a collision-limit estimate on CCSD(T)//PBE0-D3(BJ) predicts that the gas-phase reaction SiH3(NEt2) → SiH3 + NEt2 (remark: not checked against measurements) has a log10 of an upper bound on the high-pressure rate constant in s⁻¹ (200 °C) of -22.2, a log10 of an upper bound on the high-pressure rate constant in s⁻¹ (300 °C) of -15.0 and a log10 of an upper bound on the high-pressure rate constant in s⁻¹ (400 °C) of -10.1.